Calculated properties

Within r2SCAN+rVV10, HBO2 (space group P32) is found to have a density of 2.74 g/cm³ and a cohesive energy of 5.55 eV/atom. As measured, HBO2 (cubic, P-43n) has a density of 2.487 g/cm³ (single crystal).
LiZnAl4Sb5 (space group I-4) was studied in r²SCAN, where its density equals 4.39 g/cm³, its energy above competing phases equals 24 meV/atom and its cohesive energy equals 3.04 eV/atom.
Lu3S4 (space group Cmmm) was studied in r²SCAN, where its volume equals 22.1 Å³ per atom.
Within r²SCAN, Mn2BiSb (space group P63/mmc) is found to have a largest atomic moment of 4.15 μB, a magnetisation of 1.00 T, a size of the spin polarisation at Fermi level of 55 % and a lead of parallel spins over the best other order of 56.6 meV per magnetic atom.
Within r2SCAN+rVV10, MgNa2SiS4 (space group I-4) is found to have a calculated least direct gap of 4.19 eV.
the radium titanium tantalum oxide Ra2TiTaO6 (space group Fm-3m) was studied in HSE, where its calculated band gap equals 1.65 eV.
Within r2SCAN+U, the nickel cobalt fluoride NiCoF6 (space group R-3) is found to have an energy of formation of -1.91 eV per atom.
Within r2SCAN+U fit to orders, NiGeF6 (space group R-3) is found to have a magnon bandwidth by the fit to orders of 1 meV, a Curie-Weiss temperature by the fit to orders of -4 K, a magnon speed by the fit to orders of 0.6 km/s and a mean-field Néel temperature by the fit to orders of 3 K.
chalcopyrite-ordered GaSb0.5As0.5 was studied in r²SCAN, where its volume equals 25.6 Å³ per atom.
the thallium rhenium selenide TlRe3Se5 (space group P-1) was studied in r2SCAN+rVV10, where its energy of formation equals -0.41 eV per atom.
the potassium thallium chromium selenide KTlCr2Se4 (space group P2/m) (transition: Curie) was studied in PBE force theorem, where its Curie-Weiss temperature by the force theorem equals 231 K, its magnon bandwidth by the force theorem equals 62 meV and its spin-wave stiffness by the force theorem equals 109 meV Å².
nickel dioxide (space group Pnnm) (spin polarisation off) was studied in r2SCAN+rVV10, where its calculated band gap equals 0.00 eV.
Within r2SCAN+D3, tantalum ditelluride (space group R-3m) is found to have a net moment of 0.00 μB per atom.
Mn2LiSbO6 (space group R3) was studied in r²SCAN, where its net moment equals 0.20 μB per atom.
Within r²SCAN, the europium magnesium iron hydride EuMg2FeH8 (space group P-3m1) is found to have a shear modulus of 51.5 GPa and a Young's modulus of 119 GPa.
Within HSE, intermetallic Ti2Bi (space group I4/mmm) is found to have a calculated band gap of 0.00 eV.
intermetallic Zr2Mn3Be (space group R-3m) was studied in r²SCAN, where its net moment equals 0.00 μB per atom.
the barium hafnium tin oxide Ba2HfSnO6 (space group P4/mmm) was studied in r²SCAN, where its electronic permittivity by r2SCAN equals 4.24.
InAgTeSe (space group I2_12_12_1) was studied in r²SCAN, where its density equals 5.75 g/cm³, its energy above competing phases equals 12 meV/atom and its cohesive energy equals 2.96 eV/atom.
AlBaBO4 (space group P3c1) was studied in r²SCAN, where its calculated band gap equals 5.12 eV.
the hafnium carbide Hf2C (space group Fd-3m) was studied in r²SCAN, where its volume equals 16.4 Å³ per atom.
The (100) face of yttrium palladium antimonide YPd2Sb (space group Fm-3m) was studied in r2SCAN+rVV10, where its surface energy equals 1.30 J/m².
Within r²SCAN, LiBaFeTe3 (space group Cmcm) is found to have an energy of formation of -1.00 eV per atom.
Within r2SCAN+U, the lithium tin vanadium oxide Li2SnV3O8 (space group Cc) (remark: the magnetic order is undecided) is found to have a net moment of 0.36 μB per atom.
Na2PtH2 (space group I4/mmm) was studied in r²SCAN, where its net moment equals 0.00 μB per atom.
lithium metasilicate (space group Cmc2_1) was studied in the Bethe-Salpeter equation (on r2SCAN's bands), where its binding energy of the lowest singlet exciton by the Bethe-Salpeter equation equals 1.248 eV, its height of the first bright exciton above the lowest singlet equals 0.000 meV, its total oscillator strength of the first bright exciton equals 0.60 per nm³, its best-polarised oscillator strength of the first bright exciton equals 1.8 per nm³ and its height of the lowest singlet exciton above the lowest triplet equals 235.3 meV.
Within GGA-PBE, hexagonal lanthanum oxide (spin polarisation off) is found to have an energy of formation of -3.39 eV per atom. In the lab, La2O3 (A-type hexagonal, P-3m1) shows a formation enthalpy of -1793.7 kJ/mol.
V4SeS8I4 (space group P4/nmm) was studied in r2SCAN+rVV10, where its largest atomic moment equals 1.31 μB, its magnetisation equals 0.00 T and its lead of parallel spins over the best other order equals -58 meV per magnetic atom.
Within r²SCAN, Lu10Mn12CuC18 (space group I-43m) is found to have a density of 9.03 g/cm³, an energy above competing phases of 12 meV/atom, a cohesive energy of 5.78 eV/atom and a states at Fermi level of 0.13 per eV per atom.
Within r²SCAN, L12 Pt3Zn (space group Pm-3m) is found to have a bulk modulus of 236 GPa.
Within GGA-PBE, the barium niobium oxide Ba2Nb5O9 (space group P4/mmm) is found to have a net moment of 0.00 μB per atom.
Sr2TaVO6 (space group C2) was studied in r2SCAN+U, where its largest atomic moment equals 1.42 μB, its magnetisation equals 0.00 T and its lead of parallel spins over the best other order equals -33 meV per magnetic atom.